Computed values

Ge4SSeTe2 (space group R3m)
functional: DFT-r2SCAN
harmonic mean of the directional hole effective masses: 0.355 m0

Sr2HfS4 (space group No. 55)
functional: DFT-r2SCAN
harmonic mean of the directional hole effective masses: 0.643 m0

RbK2H2F (space group No. 139)
functional: MS1
harmonic mean of the directional hole effective masses: 1.656 m0

Fr2NbSeI3Cl2 (space group No. 8)
functional: r²SCAN+D3(BJ)-ATM
harmonic mean of the directional hole effective masses: 0.777 m0

MgCdZnSe3 (space group No. 44)
functional: optPBE-vdW
harmonic mean of the directional hole effective masses: 0.311 m0

SrMgNI (space group No. 164)
functional: TM
remark: doubtful
harmonic mean of the directional hole effective masses: 3.220 m0

LuGaO3 (space group No. 74)
functional: BLYP+D3
remark: doubtful
harmonic mean of the directional hole effective masses: 1.387 m0

Ga5N3O3 (space group No. 25)
functional: DFT-HSE06
harmonic mean of the directional hole effective masses: 0.720 m0
isotropic shear modulus μ (Hill approximation): 54.38 GPa
VRH Young's modulus: 141.9 GPa
frequency of the highest optical mode at Γ in the computed cell: 876.9 1/cm
polycrystalline Poisson's ratio ν (Hill average): 0.305
polycrystalline P-wave velocity: 6.024 km/s

SrTiIrIn (space group No. 216)
functional: N12
harmonic mean of the directional hole effective masses: 0.509 m0

CsAsTe2 (space group R3m)
functional: TPSS
harmonic mean of the directional hole effective masses: 0.819 m0

Sr3CaO4 (space group No. 65)
functional: r²SCAN+D3(BJ)-ATM
harmonic mean of the directional hole effective masses: 0.903 m0

Cd5HgTe6 (space group No. 156)
functional: DFT-r2SCAN
harmonic mean of the directional hole effective masses: 0.187 m0

Mg2BeHgZn2Te3S3 (space group No. 1)
functional: r²SCAN+D4
harmonic mean of the directional hole effective masses: 0.415 m0

CsCuTe (space group No. 194)
functional: PBEsol+U
harmonic mean of the directional hole effective masses: 0.192 m0

Li2RaGeSe4 (space group No. 121)
functional: LDA+SOC
harmonic mean of the directional hole effective masses: 0.824 m0

Ti3Si5C8 (space group No. 156)
functional: DFT-PBEsol
harmonic mean of the directional hole effective masses: 0.509 m0
isotropic shear modulus μ (Hill approximation): 82.20 GPa
VRH Young's modulus: 216.4 GPa
second-order elastic constant C11: 375.1 GPa
second-order elastic constant C12: 115.3 GPa